{"compound": "AlGaAu2Ba", "space_group": "I-4m2", "system": "(100) surface, 6.7 Å thick", "method": "WC", "work function [eV]": 3.27}
{"compound": "Al4CoTi", "space_group": "Amm2", "system": "(010) surface, 5.9 Å thick", "method": "DFT (r2SCAN)", "work function [eV]": 4.29}
{"compound": "FeLaSi2", "space_group": "Cmcm", "system": "(100) surface, 6.2 Å thick", "method": "optB88-vdW", "work function [eV]": 3.38}
{"compound": "AgCaSr", "space_group": "C2/m", "system": "(001) surface, 21.7 Å thick", "method": "MS-PBEl", "work function [eV]": 2.69}